We ran r2SCAN meta-GGA on MnNi4Al3 in #229 and found that its formation enthalpy is -0.57 eV per atom.

We ran r²SCAN+rVV10 on Ta2Be3Zn in #166 and found that its formation enthalpy is -0.19 eV per atom.

We ran r2SCAN meta-GGA on Ti2Ta5 in #139 and found that its formation enthalpy is 0.04 eV per atom.

When Li3Zn3Ti6O16 in #4 is calculated with HSE06 hybrid DFT, the formation enthalpy is -2.72 eV per atom.

When Ba5Bi2O2 in P4/mmm is calculated with r2SCAN meta-GGA, the formation enthalpy is -1.90 eV per atom.

We ran r2SCAN meta-GGA on PbGeO3 in #148 and found that its formation enthalpy is -1.65 eV per atom.

We ran r2SCAN meta-GGA on Zr3BN in #63 and found that its formation enthalpy is -1.08 eV per atom.

We ran HSE06 hybrid DFT on Mg4ZnO5 in #87 and found that its formation enthalpy is -2.52 eV per atom.